HSE06 run on hexagonal GaN, Au(Ga) defect, charge -1, spin 1/2, about C3v symmetry, nucleus: N with 3 Ga at 1.88 to 1.90 Å and 1 Au at 2.22 Å, 2.22 Å from the atom with the most spin, mean of 3 alike finished: ¹⁴N HFC principal value A_ii (lowest in magnitude) = 0.23 MHz, principal component of A(¹⁴N) with the second-largest magnitude = 0.25 MHz, largest-magnitude principal value of the ¹⁴N hyperfine tensor = 9.74 MHz, core spin-polarisation contribution to the ¹⁴N Fermi contact term = -2.93 MHz